Ir (Fm-3m, no. 225), Ga substituting for Ir at an intrinsic stacking fault (ISF) on (111) by PBEsol on r2SCAN geometries (remark: not checked against measurements) -> ΔE_seg (site adjacent to the fault plane, nearest position, negative = segregation favored) -0.285 eV
Si (Fd-3m), ordered alloy with Zn on 1 of 16 Si sites, neutral Si15Zn cell of symmetry F-43m, in tension along [111], other stresses relaxed by r2SCAN -> strain perpendicular to both the pulling direction and [1-10] at 1% axial extension -0.2 %, strain perpendicular to both the pulling direction and [1-10] at 2.5% axial extension -0.7 %, strain perpendicular to both the pulling direction and [1-10] at 5% axial extension -1.3 %, strain perpendicular to both the pulling direction and [1-10] at 7.5% axial extension -1.8 %, strain perpendicular to both the pulling direction and [1-10] at 10% axial extension -2.2 %, strain perpendicular to both the pulling direction and [1-10] at 12.5% axial extension -2.4 %
CF2 on Ru(0001) by rev-vdW-DF2 -> shortest interfacial C–Ru bond, adsorbate C to surface Ru 2.07 Å, length of the longest F-C bond within the adsorbed species 1.44 Å
α-cristobalite SiO2(101) surface with 4.9 single silanols/nm², etch step (*O)3Si(OH) + HCOOH(g) → (*O)2Si(OCHO)(OH) + *OH (HCOOH breaking the Si-O back bond), periodic slab with a lateral area of 1.63 nm² by transition-state theory on HSE06-D3(BJ)//r2SCAN+rVV10 with a ωB97M-V cluster correction (remark: r2SCAN+rVV10 missed its lab check on barriers) -> log10 of the rate of passage through the TS in s⁻¹ per free site from the gas-phase reactant at 1 Torr and 250 °C -8.4, log10 of the rate of passage through the TS in s⁻¹ per free site from the gas-phase reactant at 1 Torr and 600 °C -4.8, log₁₀ of the surface reaction rate constant k (s⁻¹) from the adsorbed state at 25 °C -15.5, log₁₀ of the surface reaction rate constant k (s⁻¹) from the adsorbed state at 250 °C -3.7, log₁₀ of the surface reaction rate constant k (s⁻¹) from the adsorbed state at 600 °C 2.6
gas-phase oxidative-addition pathway from Co(CH2CHCH2)(CO)2 + NH3 to CoH(CH2CHCH2)(NH2)(CO)2 by r2SCAN-D4//ωB97X-D3(BJ) (remark: the same calculation in ωB97M-V missed its lab check on activation energies) -> activation enthalpy at 298 K relative to the separated reactants on the singlet surface 125.5 kJ/mol
the gas-phase dissociation ZnHEt⁺ → ZnEt + H⁺ by ωB97M-V//ωB97X-D3(BJ) (remark: not checked against measurements) -> reaction energy for dissociation at 0 K 8.01 eV
WSe2–MoSe2 bilayer stacked AbA–CbC with the upper MoSe2 layer rotated in plane by 180°, atomic planes listed from the bottom, A/B/C for anions, layers strained to share one in-plane unit cell by rev-vdW-DF2 (remark: not checked against measurements) -> potential step (top vacuum minus bottom vacuum) -38.8 mV, interlayer shear mode frequency in the rigid-layer approximation 11.4 1/cm, interlayer breathing mode of rigid layers 25.1 1/cm
wurtzite GaN (P63mc, no. 186), (V_N + Si_Ga) complex, total magnetic moment 1 μB for q = +1 and 0 μB for q = 0 by r2SCAN + one-dimensional multiphonon theory with HSE06 coupling (remark: a lower electronic state was found; the pair isn't bound at some charges; such values missed their lab check badly, and real capture can be far faster) -> direct multiphonon-emission cross section for valence-band hole capture at 300 K, q = 0 6.6e-23 cm²
CoSi (P213, no. 198), isolated [111] wire in vacuum, 0.42 nm in diameter,, periodic Co5Si5 cell of 10 atoms, current parallel to the wire, at 300 K by PBEsol on rescaled r2SCAN geometries (remark: not checked against measurements; partly reconstructed from the ideal cut; a lower magnetic state may have been missed) -> ballistic conductance 1.38 G₀, area-specific ballistic conductance G_bal/A 0.772 ×10¹⁵ S/m², conductance per unit cross section relative to bulk in the ballistic limit 9.91, (σ/τ)/(σ/τ)_bulk at equal constant τ 15.2, ratio of majority-spin to total ballistic conductance 60 %
(0001) surface of graphite, one impact of a neutral 5 eV Ar atom, 45° off normal, 0 K slab, initial line of flight 2.00 and 1.01 Å from two C atoms of the top layer, depth z positive into the slab from the outermost host atom by r2SCAN molecular dynamics (remark: the total energy wasn't well conserved; one trajectory, not a mean) -> kinetic energy of the substrate at t = 80.6 fs 0.86 eV, kinetic energy of the substrate at t = 98.8 fs 1.01 eV, kinetic energy of the substrate at t = 117 fs 0.84 eV, kinetic energy of the substrate at t = 135.2 fs 0.78 eV, kinetic energy of the substrate at t = 153.3 fs 0.94 eV, kinetic energy of the substrate at t = 194.9 fs 1.47 eV
one Mo adatom on strained W(110) (εxx = εyy = +3%) by PBEsol (remark: the same calculation in r2SCAN+rVV10 missed its lab check on metal adatoms) -> adsorption energy referenced to the isolated gas-phase atom (negative if bound) -6.453 eV
2-atom Ir nanocluster on β-Si3N4(10-10) whose surface holds 4.5 NH2 and 4.5 NH per nm², minimum-energy configuration found, non-reacted with the surface by HSE06+D3(BJ)//r2SCAN+rVV10 (remark: the same calculation in r2SCAN+rVV10 missed its lab check; a lower flat form between the capping groups may have been missed; rests on an intact structure that is metastable against reacting with the surface) -> per-atom atomisation energy of the adsorbed cluster into gas-phase atoms, leaving the clean slab 3.21 eV
N on O's site in amorphous In-Ga-Zn oxide (In:Ga:Zn = 1:1:4), at an O site originally bonded to Zn at 1.97 Å, Zn at 1.97 Å, In at 2.08 Å, In at 2.48 Å by DD-PBE0 (remark: a learned potential made the glass; not checked against measurements, and a related check on crystals missed; a single hole may be bound too weakly; one site in one model) -> (+/0) CTL below the CBM 0.95 eV, (0/-) CTL below the CBM 1.20 eV, (+/0) CTL above the VBM 2.31 eV, (0/-) CTL above the VBM 2.07 eV
amorphous InGaZnO4 quenched at 3 K/ps, O atom (bonded to 1 Ga and 2 Zn; 2.15 Å from the defect) at an O vacancy holding two H (charge +2; as one H on metal and a hydroxyl; the missing O was bonded to 2 In, 1 Ga and 1 Zn; nearest metals Ga at 1.9 Å, Zn at 2.1 Å, In at 2.3 Å, In at 2.5 Å and Zn at 3.3 Å) by HSE06 on r2SCAN geometries (remark: such values missed their lab check; a learned potential made the glass) -> NQCC C_Q for ¹⁷O 5.06 MHz
Si2Ti (Fddd, no. 70), unsupported 1.98-nm-thick nanosheet with (111) faces, made, 32-atomic-layer slab, Si termination on both sides, each truncated 0.28 Å above the underlying Si layer, current in the [1-10] direction at 300 K, axes chosen so that a < b < c by RPBE on rescaled r2SCAN geometries (remark: not checked against measurements; partly reconstructed from the ideal cut) -> Sharvin conductance per unit width with EF shifted by -0.2 eV 12.9 G₀/nm, Sharvin conductance per unit width with EF shifted by -0.1 eV 12.3 G₀/nm, Sharvin conductance per unit width with EF shifted by +0.1 eV 9.75 G₀/nm, Sharvin conductance per unit width with EF shifted by +0.2 eV 8.64 G₀/nm
bare (110)-oriented molybdenum surface, ordered monolayer of the phosphonic acid C12H11O3P (R-PO(OH)2 → RPO3H* + ½ H2, R = biphenyl-4-yl), Γ = 4.09 molecules nm⁻², 2/cell by r2SCAN+rVV10 on rev-vdW-DF2 geometries (remark: this kind of calculation missed its lab check; such changes were mostly too negative) -> work function shift ΔΦ on coating -2.60 eV
m-ZrO2 (010) slab in vacuum (P21/c, 6 cation layers), after adsorption of 1 NH3 per 27 Å² on each of the two surfaces by r2SCAN+rVV10 (remark: not checked against measurements) -> mean cation q_Bader (cation layer 1 from the surface, two-face average) 2.62 e, mean cation q_Bader (cation layer 2 from the surface, two-face average) 2.67 e, mean cation q_Bader (cation layer 3 from the surface, two-face average) 2.67 e
gas-phase dissociative ionization e⁻ + AcOEt → CH3CH2OCO + CH3⁺ + 2 e⁻, parent molecule: ethyl acetate by r2SCAN-D4//ωB97X-D3(BJ) -> thermochemical threshold at 0 K 13.84 eV
gaseous SnEt2Cl, name: chlorodiethyltin by binary-encounter-Bethe (BEB) theory on Hartree-Fock orbitals with an ωB97M-V threshold (remark: not checked against measurements) -> 8 eV total electron ionisation (EI) cross-section 0.0524 Å², 10 eV total electron ionisation (EI) cross-section 0.418 Å², 12 eV total electron ionisation (EI) cross-section 1.01 Å², 15 eV total electron ionisation (EI) cross-section 2.98 Å², 20 eV total electron ionisation (EI) cross-section 7.26 Å², 30 eV total electron ionisation (EI) cross-section 13.1 Å²
Cl⁻ loss from gaseous GaCl3(py) upon electron attachment to leave GaCl2(py), py: pyridine by ωB97M-V//ωB97X-D3(BJ) (remark: not checked against measurements) -> thermochemical threshold at 0 K 0.91 eV
gaseous Pt(acac), name: (acetylacetonato)platinum by ωB97M-V//ωB97X-D3(BJ) -> ΔE for cation relaxation from the neutral equilibrium structure -0.45 eV, change in anion energy upon geometry optimization from the neutral structure -0.30 eV
ferroelectric Pca2_1 Hf0.5Zr0.5O2(001) film sandwiched between W(110) electrodes under short-circuit conditions, t = 8 cation layers, cation-ordered, W (bcc) strained to lattice-match the film, abrupt monodomain model, P = 0 for cubic fluorite, 1/2 excess F per outermost cation site at the upper interface by PBEsol with a finer k-mesh on r2SCAN+rVV10 geometries (remark: not checked against measurements) -> energy per unit area for upward polarization relative to downward -0.17 J m⁻²
amorphous sp² network of BN, reaction B-N + NH3 → B-NH2 + H-N of one molecule with one B-N bond, at a typical 1.5 Å bond making B–N–B angles of 114° and 115°, target B bonded to 3 N, leaving N to 3 B by transition-state theory on r2SCAN+rVV10 (remark: not checked against measurements; the glass is a bond-switching model; other bonds change too; the highest of 2 saddles; no tunnelling or back reaction) -> decadic logarithm of the rate in s⁻¹, normalised per bond, with the dissolved molecules in equilibrium with 1 bar of gas at 400 °C -10.6, decadic logarithm of the rate in s⁻¹, normalised per bond, with the dissolved molecules in equilibrium with 1 bar of gas at 900 °C -4.1
In-Zn-O in the amorphous phase (In:Zn at. ratio 1:1), Zn atom (bonded to 4 O; 3.67 Å from the defect) at an O vacancy holding one H (charge +1; as H on metal; the missing O was bonded to 4 In; nearest metals In at 2.1 Å, In at 2.2 Å, In at 2.2 Å, In at 2.4 Å and Zn at 3.5 Å) by HSE06 on r2SCAN geometries (remark: such values missed their lab check; a learned potential made the glass) -> ⁶⁷Zn quadrupolar coupling constant C_Q 22.6 MHz